Simulation summary

## aqueous conversion of [TiOF(H2O)4]⁺ (distorted octahedral, singlet) to [TiF(OH)2(H2O)3]⁺ (octahedral, singlet), liquid water as the balancing species
PBE0-D3(BJ)/SMD//B3LYP-D4 with no outer waters results
remark: not checked against measurements
ΔG⦵ at 25 °C: -8.9 kJ/mol

## aqueous conversion of [Ga(NH3)2(OH)(H2O)3]²⁺ (octahedral, singlet) to [Ga(NH3)2(OH)(H2O)2]²⁺ (trigonal bipyramidal, singlet), liquid water as the balancing species
PBE0-D3(BJ)/SMD//B3LYP-D4 with no outer waters results
remark: not checked against measurements
ΔG⦵ at 25 °C: -2.8 kJ/mol

## aqueous conversion of [Co(C2H3O3)(H2O)4]⁺ (octahedral, quartet, ligand bound by 1 alcohol OH and 1 carboxyl O, protonated at coordinated alcohol O) to [Co(C2H3O3)(H2O)5]⁺ (octahedral, quartet, ligand bound by 1 carboxyl O, protonated at alcohol O), balanced by liquid water; ligand, in any protonation state: glycolate
LC-ωPBE-D3(BJ)/SMD//B3LYP-D4 with no outer waters results
remark: not checked against measurements
ΔG⦵ at 25 °C: 5.6 kJ/mol

## aqueous conversion of [Bi(C2H5O7P2)(OH)(H2O)4]⁻ (distorted pentagonal bipyramidal, singlet, ligand bound by 2 phosphoryl O, protonated at alcohol O and phosphoryl O) to [Bi(C2H4O7P2)(H2O)2]⁻ (square pyramidal, singlet, ligand bound by 1 alcohol O and 2 phosphoryl O, protonated at phosphoryl O), balanced by liquid water; ligand, in any protonation state: 1-hydroxyethane-1,1-diphosphonate
ωB97M-V/SMD//B3LYP-D4 with no outer waters results
remark: not checked against measurements
ΔG⦵ at 25 °C: -18.8 kJ/mol

## aqueous conversion of [TaO(C4H5O4)(OH)2(H2O)2] (distorted octahedral, singlet, ligand bound by 1 carboxyl O, protonated at carboxyl O) to [Ta(C4H4O4)(OH)3(H2O)] (octahedral, singlet, ligand bound by 2 carboxyl O), balanced by liquid water; ligand, in any protonation state: succinate
ωB97M-V/SMD//B3LYP-D4 with no outer waters results
remark: not checked against measurements
ΔG⦵ at 25 °C: 0.1 kJ/mol

## the aqueous conversion of [Cu(CH3O3S)(H2O)5]⁺ (octahedral, doublet, ligand bound by 1 sulfuryl O) to [Cu(CH3O3S)(H2O)3]⁺ (square planar, doublet, ligand bound by 1 sulfuryl O), balanced by liquid water; ligand, in any protonation state: methanesulfonate
PBE0-D3(BJ)/SMD//B3LYP-D4 with no outer waters results
remark: not checked against measurements
ΔG⦵ at 25 °C: 14.9 kJ/mol

## the aqueous conversion of [Ca(NH3)(OH)(H2O)4]⁺ (octahedral, singlet) to [Ca(NH3)(OH)(H2O)3]⁺ (trigonal bipyramidal, singlet), balanced by liquid water
r2SCAN-D4/SMD//B3LYP-D4 with no outer waters results
remark: not checked against measurements
ΔG⦵ at 25 °C: 17.5 kJ/mol

## aqueous conversion of [Pb(C3H4N2)(OH)(H2O)2]⁺ (seesaw, singlet, ligand bound by 1 ring N, protonated at ring N) to [Pb(C3H4N2)(OH)]⁺ (bent, singlet, ligand bound by 1 ring N, protonated at ring N), balanced by liquid water; ligand, in any protonation state: imidazole
LC-ωPBE-D3(BJ)/SMD//B3LYP-D4 with no outer waters results
remark: not checked against measurements
ΔG⦵ at 25 °C: 0.0 kJ/mol